DFT results

With DFT-PBEsol, we obtain for a single Ge adatom on diamond(111), with one H on each top C atom (remark: not checked against measurements) a ΔE$_{ads}$ from the free atom (negative = exothermic) of -0.474 eV. Calculations on a single adsorbed platinum atom on (111)-oriented silver strained 3% in biaxial tension with RPBE (remark: the same calculation in r2SCAN+rVV10 missed its lab check on metal adatoms) yield a ΔE$_{ads}$ from the free atom (negative = exothermic) of -3.317 eV. With r²SCAN+rVV10, we obtain for a single Ru adatom on monolayer h-BN under 3% of biaxial tension (remark: this method missed its lab check on metal adatoms) a ΔE$_{ads}$ from the free atom (negative = exothermic) of -1.170 eV. Calculations on a lone Pd adatom on TiN(111) with a complete NH adlayer where the next N atoms would sit with RPBE (remark: the same calculation in r2SCAN+rVV10 missed its lab check on metal adatoms; an idealized termination) yield a ΔE$_{ads}$ from the free atom (negative = exothermic) of -0.524 eV. With DFT-PBEsol, we obtain for a single Co adatom on Ta(110) with W in a quarter of its top layer (remark: the same calculation in r2SCAN+rVV10 missed its lab check on metal adatoms; functionals disagree on its spin; the added element's arrangement is assumed) a ΔE$_{ads}$ from the free atom (negative = exothermic) of -5.662 eV. Calculations on a single In adatom on bare NiAl(110) with rev-vdW-DF2 (remark: the same calculation in r2SCAN+rVV10 missed its lab check on metal adatoms) yield a ΔE$_{ads}$ from the free atom (negative = exothermic) of -2.639 eV. Calculations on a single adsorbed titanium atom on (111)-oriented aluminum strained 3% in biaxial tension with r²SCAN+rVV10 (remark: this method missed its lab check on metal adatoms) yield a ΔE$_{ads}$ from the free atom (negative = exothermic) of -3.006 eV. With DFT-PBEsol, we obtain for a single Cl atom adsorbed on monolayer WS$_2$ (remark: not checked against measurements) a ΔE$_{ads}$ from the free atom (negative = exothermic) of -0.977 eV. With DFT-PBEsol, we obtain for a single Mn adatom on Ru(0001) under 1.5% of biaxial tension (remark: the same calculation in r2SCAN+rVV10 missed its lab check on metal adatoms) a ΔE$_{ads}$ from the free atom (negative = exothermic) of -4.044 eV. With DFT-PBEsol, we obtain for S/1T-HfS$_2$ monolayer (single adatom) (remark: not checked against measurements) a ΔE$_{ads}$ from the free atom (negative = exothermic) of -2.614 eV. Calculations on a single Ni adatom on Ti(0001) under 3% of biaxial compression with r²SCAN+rVV10 (remark: this method missed its lab check on metal adatoms; probably depends on the cell's size; the clean slab's structure differs between functionals) yield a ΔE$_{ads}$ from the free atom (negative = exothermic) of -4.562 eV. Calculations on a single adsorbed tungsten atom on (111)-oriented iridium strained 1.5% in biaxial tension with r²SCAN+rVV10 (remark: this method missed its lab check on metal adatoms; the program warned about an electronic state) yield a ΔE$_{ads}$ from the free atom (negative = exothermic) of -6.940 eV.